Task: estimate the detailed balance with unit sticking on rev-vdW-DF2 result for Al(C2H5)Br2 adsorbed on Al-terminated D023-ZrAl3(110) (remark: this method missed its lab check on binding energies).
Answer: common logarithm of the desorption rate coefficient k_des in s⁻¹ at 200 °C -4.0, common logarithm of the desorption rate coefficient k_des in s⁻¹ at 300 °C -0.2 and common logarithm of the desorption rate coefficient k_des in s⁻¹ at 400 °C 2.4

Q: What does r2SCAN give for Hf-site In complexed with Hf-site Sn in monoclinic HfO₂ (charge state -1) (remark: such values missed their lab check)?
A: The initial-state chemical shift of the O 1s binding energy with respect to the defect-free host, averaged over 2 atoms located 3.1 Å from the center of the defect is -0.46 eV, the initial-state O 1s ΔBE referenced to the defect-free host (1 atom, distance to defect center 3.3 Å, algebraic minimum over 2 nonequivalent sites at that distance) is -0.38 eV, the O 1s BE shift vs. defect-free bulk in the initial-state approximation (single atom 3.3 Å from the defect centre, higher-valued of 2 environments at this distance) is -0.06 eV, the initial-state ΔBE(O 1s) vs. defect-free crystal (single atom at r = 3.5 Å from defect center) is -0.05 eV and the initial-state ΔBE(O 1s) vs. defect-free crystal (single atom at r = 3.6 Å from defect center) is -0.44 eV.